First-principles data

1. F-decorated Σ17 [001](530) symmetric tilt GB of bcc-Mo, areal solute density 1.15 atoms/nm²: r2SCAN (remark: this method missed its lab check) minimum segregation energy over all sites, relative to the most stable bulk Mo site (negative if bound) -2.38 eV